Cl5OP in Pc, gap: HSE06, wavelength: 589, thickness: 500; r²SCAN+D4 with independent particles and HSE06's gap; electronic contribution to the relative permittivity at the independent-particle level 2.73